Computed values

adsorbate-free Al(111), surface Al atom (bonded to 7 Al, and to F of the adsorbate; 0.3 Å above the adsorbate-free surface's top heavy atom) beside reacted SF6 (split into F3S (with no bond to the surface) and 3 × F (on Al)), adsorption density 0.91 nm⁻² by r²SCAN on r²SCAN+rVV10 geometries (remark: other products may be lower) → Bader charge of Al (ground state) 0.94 e, Bader charge of Al (with the core hole, counting its charge) -0.28 e
wurtzite AlN (P63mc), Y on Al's site next to a vacancy of N, charge +1, atom: Al with 3 N at 1.84 to 1.89 Å, 2.0 Å from the defect by r2SCAN (remark: leaves out electrons in basins with no nucleus) → Bader charge of Al (ground state) 1.85 e, change in the Bader charge of Al (from the perfect crystal) -0.55 e